Compound, Case, Functional, Remark, Result
single O2 molecule in an interstitial position in amorphous 1:1 In-Ga oxide, "charge 0, as a triplet O2 molecule, with O bonded to no metal, and O bonded to no metal", r²SCAN, a learned potential made the glass, "internuclear separation of the bonded O–O pair 1.206 angstrom; highest local vibrational mode frequency of the defect (harmonic, frozen host) 1582 cm^-1; mean q_Bader of that O -0.04 e"
elementary step *HI + *O → *OH + *I on the Si-terminated (011) surface of PtSi (lattice parameters b < a < c), -, harmonic transition-state theory on rev-vdW-DF2, this method missed its lab check on barriers; the surface itself rearranges, "log10 k_fwd (s⁻¹ per site, unit coverages) at 200 °C 12.0; log10 k_fwd (s⁻¹ per site, unit coverages) at 300 °C 11.9; log10 k_fwd (s⁻¹ per site, unit coverages) at 400 °C 11.8; log10 of the reverse rate constant in s⁻¹ at 300 °C, per site at unit coverages -7.8"